First-principles data

Cs2RbI3 (space group P-3m1); r2SCAN shifted to the HSE06 gap+SOC; onset of direct absorption at 1 per μm: 4.67 eV; theoretical onset above band gap: 0.03 eV; onset of direct absorption at 10 per μm: 5.25 eV; direct absorption at 589 nm: 0.00 per μm; efficiency of an ideal solar cell 0.5 μm thick by direct absorption: 0.0 %
LaScB12 (space group #123); r2SCAN (remark: metallic, and in good metals electrons carry most of the heat); bulk over shear modulus: 2.10; longitudinal sound speed: 8.72 km/s; transverse sound speed: 4.71 km/s; mean sound speed: 5.25 km/s; Debye temperature: 728 K; minimum lattice thermal conductivity: 2.2 W/(m K)
La3GdCu2O8 (space group #99); r2SCAN; theoretical least direct gap: 0.64 eV
SrMg2CrN4 (space group #31); r2SCAN; mean electron effective mass: 3.00 electron masses
LaMgPd2Zn2 (space group #164); r2SCAN; bulk modulus: 86 GPa
Cs3AgCa2Cl9 (space group P-3m1); r2SCAN+rVV10; mean Bader charge (Cs): 0.88 e; mean Bader charge (Ag): 0.89 e; mean Bader charge (Ca): 1.58 e; mean Bader charge (Cl): -0.74 e
Co3RhIr4 (space group Pmma); r2SCAN; formation energy: 0.05 eV per atom
Sc2SbSe (space group #166); r2SCAN; states at the Fermi level per eV per atom of its element (Sc 3d): 0.84; states at the Fermi level per eV per atom of its element (Sb 5s): 0.004; states at the Fermi level per eV per atom of its element (Sb 5p): 0.10; states at the Fermi level per eV per atom of its element (Se 4p): 0.054
KLi2AgI4 (space group I-42m); r2SCAN+rVV10; energy above hull: 50 meV/atom; cohesive energy: 2.77 eV/atom; density: 4.09 g/cm³; formation energy with spin-orbit coupling: -1.109 eV/atom
Na3ZrV2Se6 (space group #12); HSE06; theoretical band gap: 1.24 eV
BiFeOTe2 (space group #1); r2SCAN; resistivity times mean free path along worst axis: 223 ×10⁻¹⁶ Ω m²
Pb2U3Se8 (space group #12); r2SCAN+rVV10; electrons per atom (filled shells, Se 4p): 4.4; band centre from the Fermi level (filled shells, Se 4p): -2.72 eV
PdSiS3 (space group #12); r2SCAN+rVV10; gap slope with pressure: -59.1 meV/GPa; theoretical gap slope with log volume: 1.34 eV; theoretical least direct gap slope with log volume: 0.65 eV; hydrostatic bulk modulus: 22.6 GPa
CrTeSe (space group #156); r2SCAN+rVV10; unscreened plasma energy of free electrons: 3.95 eV; least unscreened plasma energy over polarisations: 2.60 eV; lowest plasmon: 19.08 eV; sunlight absorbed by an opaque piece: 56 %; daylight through a 10 nm film: 40 %; width of hyperbolic range: 0.00 eV
LiCaWF8 (space group #82); r2SCAN+U; electron mass (in the ab plane): 3.9 m_e
BiCrSbO6 (space group #102); r2SCAN+U; quadrupole coupling size (Cr): 3.68 MHz; highest NQR line (Cr): 2.08 MHz; field gradient Vzz (Sb): -6.82 ×10²¹ V/m²; field gradient's asymmetry (Sb): 0.08; quadrupole coupling size (Sb): 89.6 MHz; highest NQR line (Sb): 26.8 MHz
Y2Ni4AlSi3 (space group #115); r2SCAN (remark: metallic, and in good metals electrons carry most of the heat); bulk over shear modulus: 2.03; longitudinal sound speed: 6.40 km/s; transverse sound speed: 3.49 km/s; mean sound speed: 3.89 km/s; Debye temperature: 470 K; minimum lattice thermal conductivity: 1.2 W/(m K)
Co5Ir3 (space group #15), iridium-193 Mössbauer spectra; r2SCAN; mean isomer shift against Ir metal: 0.72 mm/s
C4H2N5NaO (space group #14); r2SCAN+rVV10; bulk over shear modulus: 2.73; longitudinal sound speed: 4.38 km/s; transverse sound speed: 2.17 km/s; mean sound speed: 2.44 km/s; Debye temperature: 306 K; minimum lattice thermal conductivity: 0.87 W/(m K)
CeRh2As2 (space group P4/nmm); r2SCAN; unscreened plasma energy of free electrons: 2.97 eV; least unscreened plasma energy over polarisations: 2.31 eV; lowest plasmon: 17.37 eV; plasmonic quality −ε1/ε2 at 633 nm: 0.01; sunlight absorbed by an opaque piece: 47 %; daylight through a 10 nm film: 31 %
KAgYCl5 (space group #15); r2SCAN+rVV10 shifted to the HSE06 gap; refractive index at 589 nm (at 35° from c): 1.73; refractive index at 589 nm (at 52° from a): 1.76; refractive index at 589 nm (along b): 1.76
La3Pd4Zn4 (space group C2/m); r2SCAN; interband ε2 (3 eV): 9.3; interband ε2 (5 eV): 4.6
La2NiRh3As4 (space group #115); r2SCAN; nearest neighbours (Rh–As): 2.45 Å; nearest neighbours (Ni–As): 2.50 Å; nearest neighbours (La–As): 3.26 Å
FeAuO3 (space group #12); r2SCAN+U shifted to the HSE06 gap; refractive index at 589 nm (at 15° from c): 2.41; refractive index at 589 nm (at 28° from a): 2.76; refractive index at 589 nm (along b): 3.04
La2RuAgC (space group #123); r2SCAN; mean Bader charge (La): 1.51 e; mean Bader charge (Ru): -0.53 e; mean Bader charge (Ag): -1.04 e; mean Bader charge (C): -1.45 e
MoP3O9 (space group #9); r2SCAN+U; mean Bader charge (Mo): 2.17 e; mean Bader charge (P): 3.90 e; mean Bader charge (O): -1.54 e
TiV4W5 (space group #123); r2SCAN; bulk modulus: 242 GPa
Cs2LiNpBr6 (space group Fm-3m); r2SCAN+U; energy above hull: 2 meV/atom; density: 4.60 g/cm³
Rb3MgCd2F9 (space group #164); r2SCAN+SOC; valence spin splitting: 0.00 meV; valence spin splitting coefficient α: 0.00 eV Å; conduction spin splitting: 0.00 meV; conduction spin splitting coefficient α: 0.00 eV Å
BaBiSe2F (space group P4/nmm); r2SCAN+rVV10; distance to the next valence band: 0.00 eV
C14H10CuN6O4 (space group #9); r2SCAN+rVV10; effective density of valence states at 300 K: 1.2e+20 per cm³; distance to the next valence band of its spin: 0.44 eV; distance to the valence top of the other spin: 0.48 eV
Cu2MnTe3 (space group #11); r2SCAN+rVV10; nearest neighbours (Cu–Cu): 2.58 Å; nearest neighbours (Cu–Te): 2.58 Å; nearest neighbours (Mn–Te): 2.70 Å